Simulation summary

diamond cubic silicon (space group Fd-3m, No. 227), Ag on a lattice site (AgSi), charge 0, spin 1/2, about Cs symmetry, nucleus: Si with 3 Si at 2.32 to 2.35 Å and 1 Ag at 2.48 Å, 3.97 Å from the atom with the most spin by r2SCAN on HSE06 geometries (remark: not the lowest state that a search found; not HSE06's ground state; may be spin-contaminated; sensitive to the k-mesh; rough, as it's sensitive to the k-mesh; the isotropic part lacks core polarization) -> A_iso(²⁹Si) 136 MHz, anisotropic part b of the silicon-29 hyperfine interaction (where A∥ = a + 2b) 35.7 MHz
3C-silicon carbide, interstitial N atom (N_i), 3C polytype, charge +2, spin 1/2, about C2v symmetry, nucleus: Si with 4 C at 1.86 to 1.89 Å, 4.38 Å from the atom with the most spin, mean of 4 alike by r2SCAN on HSE06 geometries (remark: the isotropic part lacks core polarization) -> A_iso(²⁹Si) -6.18 MHz, anisotropic part b of the silicon-29 hyperfine interaction (where A∥ = a + 2b) -1.16 MHz
beta-Si3N4 (space group P63/m), C on Si's site next to a vacancy of N, charge -2, spin 1/2, on the N site with 3 Si at a mean 1.74 Å, about C1 symmetry, nucleus: Si with 4 N at 1.72 to 1.77 Å, 3.05 Å from the atom with the most spin by r2SCAN on HSE06 geometries (remark: the isotropic part lacks core polarization) -> A_iso(²⁹Si) -28.1 MHz, anisotropic part b of the silicon-29 hyperfine interaction (where A∥ = a + 2b) -2.83 MHz